r2SCAN+rVV10 predicts that Rb2AuH (space group Cmcm, #63) has a shear modulus μ of 8.0 GPa, a Young's modulus E of 20.5 GPa, a Poisson's coefficient ν of 0.27, a theoretical density of 4.81 g/cm³, a K of 15.0 GPa and an elastic anisotropy index Aᵁ of 0.43. r²SCAN predicts that chromium(III) sulfide (space group R-3c, #167) has a shear modulus μ of 63.5 GPa, a Young's modulus E of 159 GPa, a Poisson's coefficient ν of 0.25, a theoretical density of 3.89 g/cm³, a K of 106 GPa and an elastic anisotropy index Aᵁ of 0.31. In experiments on Cr2S3 (phase not stated), the density is 3.77 g/cm³ (292 K).